cubic AlNi (Pm-3m, no. 221), isolated 1.82 nm thick (110) slab, 9 atomic planes, ordered array of 8.6 F adatoms per nm² on the upper surface
functional: PBEsol on rescaled r2SCAN geometries
density of states at the Fermi energy per conductor atom: 0.445 states/(eV atom)

cubic AlIr (Pm-3m, no. 221), unsupported Ø 0.59 nm nanowire with [100] axial orientation, made, wire stoichiometry Al3Ir3, 6 atoms in the 1D unit cell
functional: RPBE on rescaled r2SCAN geometries
remark: functionals differ widely on its moments; its moments gain little, and may vanish with more k-points
Fermi-level DOS per atom: 0.686 states/(eV atom)

tetragonal NbAs (I41md, no. 109), unsupported Ø 1.25 nm nanowire with [100] axial orientation, made, wire stoichiometry Nb12As12, 24 atoms in the 1D unit cell
functional: PBEsol + non-self-consistent spin-orbit coupling on rescaled r2SCAN geometries
remark: partly reconstructed from the ideal cut; functionals differ widely on its moments; its moments gain little, and may vanish with more k-points
Fermi-level DOS per atom: 0.732 states/(eV atom)

hexagonal NbSi2 (P6222, no. 180), randomly distributed substitutional Si on Nb sites, 37% of Nb sites, equivalent to 12.2 per 100 total lattice sites
functional: LDA on PBEsol geometries
remark: the lattice partly rebuilt itself on relaxing
Fermi-level DOS per atom: 0.34 states/(eV atom)

tetragonal MoSi2 (I4/mmm, no. 139), H atoms dispersed at random in the lattice interstices, 12.2 for every 100 atomic sites of the perfect crystal
functional: r2SCAN on PBEsol geometries
Fermi-level DOS per atom: 0.23 states/(eV atom)

cubic AlCo (Pm-3m, no. 221), randomly located cobalt vacancy defects (V_Co), 12% of Co sites, equivalent to 6.1 per 100 total lattice sites
functional: LDA on PBEsol geometries
Fermi-level DOS per atom: 0.36 states/(eV atom)

tetragonal TaP (I41md, no. 109), unsupported Ø 1.24 nm nanowire with [110] axial orientation, made, wire stoichiometry Ta18P18, 36 atoms in the 1D unit cell
functional: PBEsol on rescaled r2SCAN geometries
remark: partly reconstructed from the ideal cut
Fermi-level DOS per atom: 0.511 states/(eV atom)

cubic Mo (Im-3m, no. 229), B atoms dispersed at random in the lattice interstices, 6.0 for every 100 atomic sites of the perfect crystal
functional: GGA-PBEsol
Fermi-level DOS per atom: 0.67 states/(eV atom)